Computed values

With BLYP, we obtain for NbRh3 (Pm-3m) a bulk elastic modulus of 220 GPa. Calculations on ScCu2 (I4/mmm) with vdW-DF-cx yield an atomic volume of 14.7 Å3/atom. Calculations on H3PO4 (P21/c) with rVV10 yield a unit-cell edge length a of 5.752 angstrom, a lattice constant b of 4.791 angstrom, a cell length c of 11.444 angstrom and a lattice angle β of 94.65 degrees. Calculations on PbFeO(BO3) (Pnma) with PBE yield an isotropic shear modulus of 25.4 GPa, a polycrystalline elastic modulus E of 64.4 GPa, a ν_iso of 0.268, a C11 of 37.5 GPa, a C12 of 27.0 GPa and a C13 of 51.9 GPa.